{"formula": "F on N's site with added H near the interface of Si3N4 on the polar faces of GaN", "case": "6.1 Å from the Si3N4/Ga-face GaN(0001) interface (interface 1), on the GaN side", "xc": "DFT-HSE06", "remark": "one site in one model; not checked against measurements", "passivation reaction energy relative to H2 molecules, with the Fermi level at GaN midgap (negative if exothermic) [eV]": 0.78}